Computed values

Calculations on a surface Rh atom (bonded to 9 Rh, and to C and Al of the adsorbate; 0.2 Å above the adsorbate-free surface's top heavy atom) beside intact adsorbed AlMeCl2 on Rh(111) (clean surface) (θ = 1.01 nm⁻²) with PBEsol ΔSCF on r²SCAN+rVV10 geometries (remark: its lab check passed, but had no case like this) yield a core-level Rh 3d5/2 binding energy (from the Fermi level, calibrated to one measured line) of 307.12 eV and a core-level Rh 3d5/2 binding-energy shift (relative to the substrate's own line) of -0.10 eV.